Computed values

| crystal | case | method | remark | mean bond length ⟨r⟩ of the stretching bonds [Å] | Cartesian interatomic force constant along the bond [eV/Å²] |
|---|---|---|---|---|---|
| α-cristobalite SiO2(101) with 4.9 single silanols per nm² | band of the O-H stretch of OH bonded to Hf and Si (one mode per cell) at the reacting site after the step Hf-O-H* + SiMe3(NMe2) → Hf-O-SiMe3* + HNMe2 (earlier: HfCl4 binds at O-H and loses Cl as HCl, then H2O replaces the grafted group's Cl with OH, releasing HCl (three times)), 1.6 nm² cell | r²SCAN+rVV10 | the product may have lower forms | 0.968 | 46.7 |